Simulation summary

formula & symmetry & system & functional & result \\
\hline
RuGe$_{2}$ & Cmce & - & PET-OMat-S (machine-learned potential) & VRH shear modulus G 45.87 GPa; modulus of elasticity (Hill average) 123.4 GPa; ν$_{VRH}$ 0.345; longitudinal sound velocity v$_{l}$ (polycrystalline) 4.867 km/s; transverse sound velocity v$_{t}$ of the polycrystalline aggregate 2.366 km/s; Debye characteristic temperature from elastic data 310.0 K \\
fluorite-type AuIn$_{2}$ & - & - & PET-OMAD-S (machine-learned potential) & VRH shear modulus G 15.24 GPa; modulus of elasticity (Hill average) 42.53 GPa; elastic tensor component C$_{11}$ 85.29 GPa; elastic tensor component C$_{12}$ 58.81 GPa; elastic tensor component C$_{44}$ 16.75 GPa; ν$_{VRH}$ 0.395 \\
Cd$_{2}$GeSiN$_{4}$ & I-42m & - & PET-OMat-S (machine-learned potential) & VRH shear modulus G 74.00 GPa; modulus of elasticity (Hill average) 191.2 GPa; elastic tensor component C$_{11}$ 201.4 GPa; elastic tensor component C$_{12}$ 131.3 GPa; elastic tensor component C$_{13}$ 112.7 GPa; elastic tensor component C$_{33}$ 270.2 GPa \\
Li2Ga2Se3Te & C2 & on the lattice of Li2Ga2S3Te & PBEsol & VRH shear modulus G 13.90 GPa; modulus of elasticity (Hill average) 38.61 GPa; ν$_{VRH}$ 0.389; longitudinal sound velocity v$_{l}$ (polycrystalline) 3.939 km/s; transverse sound velocity v$_{t}$ of the polycrystalline aggregate 1.677 km/s \\